Crystal & Symmetry & System & Method & Result \\
\hline
AlBN2 & Pmm2 & at 2 GPa & r2SCAN+rVV10 & longest center-to-vertex distance in the Al coordination polyhedron 1.807 Å; change in cell volume -4.561 % \\
TiNbMoAl2 & P-1 & +1% uniaxial strain along [001] & DFT-r2SCAN & longest center-to-vertex distance in the Al coordination polyhedron 3.195 Å; mean lateral strain ε_lat -0.343 % \\
TiAl2 & Cmmm & +0.75% biaxial strain in the (100) plane & DFT-r2SCAN & longest center-to-vertex distance in the Al coordination polyhedron 2.907 Å; (100) out-of-plane strain -0.475 % \\
Al4Co2TaTi & Pmm2 & +0.75% (010) biaxial strain & DFT-r2SCAN & longest center-to-vertex distance in the Al coordination polyhedron 3.012 Å; (010) out-of-plane strain -0.559 % \\
AlIn4N3As2 & Cm & +1% axial strain in the [010] direction & DFT-r2SCAN & longest center-to-vertex distance in the Al coordination polyhedron 2.050 Å; mean lateral strain ε_lat -0.356 % \\
In2AlPdRh2Zr3 & Amm2 & +2% (001) biaxial strain & DFT-r2SCAN & longest center-to-vertex distance in the Al coordination polyhedron 3.150 Å; (001) out-of-plane strain -1.760 % \\
Al2In2NAs3 & Pmm2 & +1% axial strain in the [001] direction & DFT-r2SCAN & longest center-to-vertex distance in the Al coordination polyhedron 1.906 Å; mean lateral strain ε_lat -0.333 % \\
ordered Ga0.25In0.25Al0.5N & C2/m & -0.75% axial strain in the [001] direction & DFT-HSE06 & longest center-to-vertex distance in the Al coordination polyhedron 2.132 Å; mean lateral strain ε_lat 0.172 % \\
Al2Cu3Co3 & Amm2 & - & DFT-PBEsol & longest center-to-vertex distance in the Al coordination polyhedron 2.561 Å \\
ordered Al0.8In0.2P0.4Sb0.6 & Imm2 & +1.5% axial strain in the [001] direction & DFT-HSE06 & longest center-to-vertex distance in the Al coordination polyhedron 2.677 Å; mean lateral strain ε_lat -0.475 % \\
Al5RuCuCo2Pt & Cm & -1.5% axial strain in the [010] direction & DFT-r2SCAN & longest center-to-vertex distance in the Al coordination polyhedron 3.042 Å; mean lateral strain ε_lat 0.456 % \\
AlPd3Ni3Ti5 & Imm2 & at 3 GPa & DFT-r2SCAN & longest center-to-vertex distance in the Al coordination polyhedron 2.566 Å; change in cell volume -1.779 % \\
Cu3AlPt2TaTi & Pmm2 & -2% (001) biaxial strain & DFT-r2SCAN & longest center-to-vertex distance in the Al coordination polyhedron 2.823 Å; (001) out-of-plane strain 3.078 % \\
Fe14AlSn & Cmmm & - & DFT-PBEsol & longest center-to-vertex distance in the Al coordination polyhedron 2.908 Å \\
SnAl5Pd3Ru3 & Cmm2 & +1% (001) biaxial strain & DFT-r2SCAN & longest center-to-vertex distance in the Al coordination polyhedron 3.181 Å; (001) out-of-plane strain -0.812 % \\
AlRu3Ni4 & Pmmm & - & DFT-r2SCAN & longest center-to-vertex distance in the Al coordination polyhedron 2.582 Å \\
Al4Ga3N3As4 & Imm2 & - & DFT-r2SCAN & longest center-to-vertex distance in the Al coordination polyhedron 2.381 Å \\
ordered Ga0.375Al0.625As & Cm & +1.5% axial strain in the [001] direction & DFT-r2SCAN & longest center-to-vertex distance in the Al coordination polyhedron 2.474 Å \\
ordered In0.125Al0.875As0.875P0.125 & Cm & at 2 GPa & DFT-r2SCAN & longest center-to-vertex distance in the Al coordination polyhedron 2.460 Å; change in cell volume -2.479 % \\
AlTaSi & P21/m & +1.5% (010) biaxial strain & DFT-r2SCAN & longest center-to-vertex distance in the Al coordination polyhedron 3.220 Å; (010) out-of-plane strain -1.298 % \\
BAl6P2As5 & Imm2 & - & DFT-r2SCAN & longest center-to-vertex distance in the Al coordination polyhedron 2.434 Å \\
ordered In0.25Ga0.25Al0.5Sb & P222 & - & DFT-r2SCAN & longest center-to-vertex distance in the Al coordination polyhedron 3.185 Å \\
ordered In0.6Al0.4P & C2/m & -2.4% (001) biaxial strain & DFT-r2SCAN & longest center-to-vertex distance in the Al coordination polyhedron 2.641 Å; (001) out-of-plane strain 1.941 % \\
Al3Ni2CoZr2Hf & Amm2 & +1% (001) biaxial strain & DFT-r2SCAN & longest center-to-vertex distance in the Al coordination polyhedron 3.021 Å; (001) out-of-plane strain -0.959 % \\